First-principles data

According to Boltzmann equation in r²SCAN+U, sodium cuprate(III) (space group Cmcm, #63) (temperature: 300) has a κ$_l$,avg (300 K, phonon BTE, r2SCAN+U) of 14.92 W m-1 K-1, a smallest principal value of the r2SCAN+U lattice thermal conductivity tensor at 300 K of 5.01 W m-1 K-1, a r2SCAN+U anisotropy ratio (max/min) of the lattice thermal conductivity at 300 K of 6.6, a mean fractional phonon linewidth ⟨Γ/ω⟩ at T = 300 K from r²SCAN+U of 2.0 % and a proportion of κ$_{lat}$ due to intermode phonon tunnelling at 300 K (Boltzmann transport, r²SCAN+U) of 2.02 %.